Calculated properties

r2SCAN+rVV10 gives an O atom (bonded to Ru, and to Zn of the surface) of intact adsorbed RuO4 on bare a-InGaZnO₄ (coverage 0.86 per nm²) (remark: one small patch, and a learned potential made the glass) an interatomic distance between bonded O and Ru atoms of 1.75 Å, an adsorbate–substrate bond distance d(O–Zn) of 2.03 Å and a height relative to the topmost heavy atom of the surface before adsorption of 0.3 Å.